Computed values

Y3In on amorphous HfO2 by r²SCAN with HSE06 band edges (remark: a learned potential made the glass; doubtful) → Schottky barrier height for holes 4.61 eV
NbAs (101) [I4$_{1}$md] contact to PdSe$_{2}$ (001) [Pbca] by r²SCAN+rVV10 with HSE06 band edges (remark: this method failed a lab check: a barrier's change between two metals on one substrate) → Schottky barrier height for holes 0.30 eV
epitaxial SrTiO3 on Si(001), with 0 added O atoms by r²SCAN with HSE06 band edges (remark: this method failed its lab check) → valence band offset (VBO, barrier for holes from Si into SrTiO$_{3}$) 2.10 eV, internal photoemission barrier 1.24 eV
crystalline MoN/amorphous HfO$_{2}$, with 2 O/nm² at the interface by r²SCAN with HSE06 band edges (remark: a learned potential made the glass; doubtful) → Schottky barrier height for holes 3.573 eV
monolayer PbI2 on W(110) by r²SCAN+rVV10 with HSE06 band edges (remark: the sheet didn't stay whole; this method failed a lab check: a barrier's change between two contacts, against spectra) → Schottky barrier height for holes 1.23 eV
amorphous Zr$_{0.7}$Al$_{0.3}$O$_{1.35}$N$_{0.34}$/GaN interface by r²SCAN with hybrid band edges (remark: a learned potential made the glass) → valence band offset (VBO, barrier for holes from GaN into Zr$_{0.7}$Al$_{0.3}$O$_{1.35}$N$_{0.34}$) 0.216 eV
amorphous Ti0.6Zr0.4O1.22N0.52 on 4H-SiC by r²SCAN with hybrid band edges (remark: a learned potential made the glass) → valence band offset (VBO, barrier for holes from 4H-SiC into Ti$_{0.6}$Zr$_{0.4}$O$_{1.22}$N$_{0.52}$) 0.887 eV
Mo3Nb on amorphous HfO2 by r²SCAN with HSE06 band edges (remark: a learned potential made the glass; doubtful) → Schottky barrier height for holes 4.018 eV
amorphous Ca0.8Si0.2O1.2 on GaN by r²SCAN with hybrid band edges (remark: a learned potential made the glass) → valence band offset (VBO, barrier for holes from GaN into Ca$_{0.8}$Si$_{0.2}$O$_{1.2}$) 0.935 eV
largely disordered Zn/amorphous ZrO$_{2}$, with 7 O/nm² at the interface by r²SCAN with HSE06 band edges (remark: a learned potential made the glass; doubtful) → Schottky barrier height for holes 3.595 eV
1L PbI$_{2}$/RuAl (110) interface by r²SCAN+rVV10 with HSE06 band edges (remark: the sheet didn't stay whole; this method failed a lab check: a barrier's change between two contacts, against spectra) → Schottky barrier height for holes 2.085 eV
crystalline CuPt on amorphous ZrO2 by r²SCAN with HSE06 band edges (remark: a learned potential made the glass; doubtful) → Schottky barrier height for holes 2.90 eV
crystalline W$_{3}$Ni/amorphous ZrO$_{2}$ by r²SCAN with HSE06 band edges (remark: a learned potential made the glass; doubtful) → Schottky barrier height for holes 3.863 eV
amorphous Ti0.8B0.2O1.9 on GaN by r²SCAN with hybrid band edges (remark: a learned potential made the glass) → valence band offset (VBO, barrier for holes from GaN into Ti$_{0.8}$B$_{0.2}$O$_{1.9}$) 1.228 eV
AuMo/amorphous Al$_{2}$O$_{3}$ by r²SCAN with HSE06 band edges (remark: a learned potential made the glass; doubtful) → Schottky barrier height for holes 3.907 eV
amorphous Nb$_{0.8}$Ti$_{0.2}$O$_{2.4}$/4H-SiC interface by r²SCAN with hybrid band edges (remark: a learned potential made the glass) → valence band offset (VBO, barrier for holes from 4H-SiC into Nb$_{0.8}$Ti$_{0.2}$O$_{2.4}$) 2.204 eV
crystalline NbTaN$_{2}$/amorphous HfSiO$_{4}$, with 7 O/nm² at the interface by r²SCAN with HSE06 band edges (remark: a learned potential made the glass; doubtful) → Schottky barrier height for holes 2.855 eV
crystalline Zr/amorphous HfO$_{2}$ by r²SCAN with HSE06 band edges (remark: a learned potential made the glass; doubtful) → Schottky barrier height for holes 4.258 eV
amorphous Al$_{2}$O$_{3}$/GaSb (001) interface by r²SCAN with hybrid band edges (remark: a learned potential made the glass; this method failed its lab check) → valence band offset (VBO, barrier for holes from GaSb into Al$_{2}$O$_{3}$) 4.73 eV, internal photoemission barrier 2.39 eV
crystalline AuRu/amorphous HfO$_{2}$, with 4.5 O/nm² at the interface by r²SCAN with HSE06 band edges (remark: a learned potential made the glass; doubtful) → Schottky barrier height for holes 2.352 eV
crystalline TaTi/amorphous HfO$_{2}$, with 7 O/nm² at the interface by r²SCAN with HSE06 band edges (remark: a learned potential made the glass; doubtful) → Schottky barrier height for holes 4.458 eV
crystalline W$_{3}$ZrN$_{4}$/amorphous HfSiO$_{4}$, with 2 O/nm² at the interface by r²SCAN with HSE06 band edges (remark: a learned potential made the glass; doubtful) → Schottky barrier height for holes 3.286 eV
Sc$_{3}$Sr/amorphous HfO$_{2}$ by r²SCAN with HSE06 band edges (remark: a learned potential made the glass; doubtful) → Schottky barrier height for holes 4.651 eV
Ga$_{3}$Ta/amorphous HfSiO$_{4}$ by r²SCAN with HSE06 band edges (remark: a learned potential made the glass; doubtful) → Schottky barrier height for holes 4.577 eV